r2SCAN molecular dynamics run on p(2×2)-reconstructed Si(100) slab (initially adsorbate-free, tilted dimers) with HBr added at an areal density of 1.7 nm⁻², recoil ejection of Br from the surface, one trajectory with 5.03 eV imparted along the outward normal to the topmost atom, Br, held to the surface by 1 Br-Si bond, 1.18 nm² surface cell at 0 K finished: local magnetic moment in the atomic spheres of the Br at 16.19 fs = 0.00 Bohr magnetons, local magnetic moment in the atomic spheres of the Br at 31.59 fs = 0.00 Bohr magnetons, local magnetic moment in the atomic spheres of the Br at 51.39 fs = 0.00 Bohr magnetons, local magnetic moment in the atomic spheres of the Br at 77.79 fs = 0.00 Bohr magnetons, local magnetic moment in the atomic spheres of the Br at 106.39 fs = 0.38 Bohr magnetons, local magnetic moment in the atomic spheres of the Br at 141.59 fs = 0.41 Bohr magnetons